Simulation summary

| Compound | Theory | Result |
|---|---|---|
| TaB/diamond (110) contact | r2SCAN | interface energy 4.58 J/m² |
| Rh (110) [Fm-3m] on an AgI (110) [F-43m] substrate | r2SCAN+rVV10 | shortest distance across 2.65 Å; interface dipole -1.50 eV |